Simulation summary

* BiScSe3 (P21/m), holes: HSE06 with spin–orbit coupling largest ratio of power factor to scattering time at room temperature 5.6 ×10¹⁰ W/(m K² s), largest ratio of power factor to scattering time at 600 K 11 ×10¹⁰ W/(m K² s), largest ratio of power factor to scattering time at 900 K 17 ×10¹⁰ W/(m K² s)
* TlNdS2 (R-3m), holes: r2SCAN with spin–orbit coupling largest ratio of power factor to scattering time at room temperature 2.6 ×10¹⁰ W/(m K² s), largest ratio of power factor to scattering time at 600 K 7.3 ×10¹⁰ W/(m K² s), largest ratio of power factor to scattering time at 900 K 21 ×10¹⁰ W/(m K² s)